First-principles data

DFT-r2SCAN gives rhombohedral RhPd3As8 (R-3, No. 148) a nearest neighbours (As–As) of 2.41 Å, a nearest neighbours (Rh–As) of 2.46 Å and a nearest neighbours (Pd–As) of 2.51 Å.

DFT-r2SCAN predicts that BaPdCu2 (R3m) has a nearest neighbours (Cu–Cu) of 2.52 Å, a nearest neighbours (Pd–Cu) of 2.54 Å and a nearest neighbours (Ba–Cu) of 3.03 Å.

r2SCAN+rVV10 gives monoclinic NH4Y(C2O4)(SO4)·H2O (P21/c, No. 14) a nearest neighbours (H–O) of 0.97 Å, a nearest neighbours (N–H) of 1.02 Å, a nearest neighbours (C–O) of 1.25 Å, a nearest neighbours (S–O) of 1.47 Å and a nearest neighbours (Y–O) of 2.31 Å.

DFT-r2SCAN gives BaAgIn2Ge (I4mm) a nearest neighbours (Ag–Ge) of 2.64 Å, a nearest neighbours (Ag–In) of 2.85 Å and a nearest neighbours (Ba–Ge) of 3.53 Å.

r2SCAN+rVV10 predicts that trigonal RbLiPdCl6 (P312, No. 149) has a nearest neighbours (Pd–Cl) of 2.33 Å, a nearest neighbours (Li–Cl) of 2.50 Å and a nearest neighbours (Rb–Cl) of 3.23 Å.

DFT-r2SCAN gives trigonal NaLi2LaAs2 (P-3m1, No. 164) a nearest neighbours (Li–As) of 2.65 Å, a nearest neighbours (Na–Li) of 2.80 Å and a nearest neighbours (La–As) of 3.14 Å.

DFT-r2SCAN gives tetragonal Sc3HfIr12 (P4/mmm, No. 123) a nearest neighbours (Ir–Ir) of 2.77 Å, a nearest neighbours (Sc–Ir) of 2.77 Å and a nearest neighbours (Hf–Ir) of 2.78 Å.

DFT-r2SCAN gives tetragonal V5FeRu2 (I4/mmm, No. 139) a nearest neighbours (V–Fe) of 2.54 Å, a nearest neighbours (V–V) of 2.54 Å and a nearest neighbours (V–Ru) of 2.58 Å.